Simulation summary

zirconium nitride fluoride (ZrNF) (space group No. 166)
functional: r²SCAN+D4
static dielectric constant: 15.1